DFT results

Compound	Symmetry	Functional	Worst-axis resistivity scaling figure of merit ρ_0 × λ [×10⁻¹⁶ Ω m²]
ordered W0.5Mo0.5Co3	Pmm2, No. 25	r²SCAN	20.6